Computed values

Calculations on the H interstitial in hexagonal BiCa2I (P6_3/mmc) with r2SCAN+rVV10, against HSE06's band edges yield a position of the defect's donor level below E_CBM of 1.33 eV, an E_A − E_V of 0.31 eV and a deepest defect energy level (above the VBM or below the CBM, whichever is closer) of 0.31 eV.
With r2SCAN, against HSE06's band edges, we obtain for the H interstitial in monoclinic Cu2BaS2 (C2/m) a position of the defect's donor level below E_CBM of 1.12 eV, an acceptor level of interstitial hydrogen above the valence-band maximum of 0.56 eV and a deepest defect energy level (above the VBM or below the CBM, whichever is closer) of 0.56 eV.
Calculations on the H interstitial in orthorhombic ThPbTe3 (Pnma) with r2SCAN+rVV10, against HSE06's band edges yield a position of the defect's donor level below E_CBM of 1.39 eV, an acceptor level of interstitial hydrogen above the valence-band maximum of 0.35 eV and a deepest defect energy level (above the VBM or below the CBM, whichever is closer) of 0.35 eV.
Calculations on the H interstitial in rhombohedral LaKTe2 (R-3m) with r2SCAN+rVV10, against HSE06's band edges yield a position of the defect's donor level below E_CBM of 1.22 eV, an acceptor level of interstitial hydrogen above the valence-band maximum of 0.99 eV and a deepest defect energy level (above the VBM or below the CBM, whichever is closer) of 0.99 eV.